Simulation summary

* Ni₁₁O₁₂ [P3̄m1, No. 164]: r²SCAN+U net magnetic moment μ 0.17 μB/atom